{"compound": "monoclinic Ca4Au5Si3", "space_group": "Cm, no. 8", "method": "r²SCAN", "elastic constant C11 [GPa]": 126, "elastic constant C12 [GPa]": 53.9, "elastic constant C13 [GPa]": 56.7, "elastic constant C22 [GPa]": 157, "elastic constant C23 [GPa]": 61.1, "elastic constant C33 [GPa]": 119}
{"compound": "NbAsO4", "space_group": "Pna21", "method": "r²SCAN", "elastic constant C11 [GPa]": 164, "elastic constant C12 [GPa]": 26.1, "elastic constant C13 [GPa]": 27.7, "elastic constant C22 [GPa]": 107, "elastic constant C23 [GPa]": 29.4, "elastic constant C33 [GPa]": 164}
{"compound": "Eu2O2S", "space_group": "P-3m1", "method": "r²SCAN", "elastic constant C11 [GPa]": 176, "elastic constant C12 [GPa]": 77.8, "elastic constant C13 [GPa]": 65.0, "elastic constant C33 [GPa]": 163, "elastic constant C44 [GPa]": 66.5, "elastic constant C14 [GPa]": -4.0}
{"compound": "jeppeite (K2Ti6O13)", "method": "r²SCAN", "elastic constant C11 [GPa]": 148, "elastic constant C12 [GPa]": 92.0, "elastic constant C13 [GPa]": 82.1, "elastic constant C22 [GPa]": 271, "elastic constant C23 [GPa]": 90.3, "elastic constant C33 [GPa]": 268}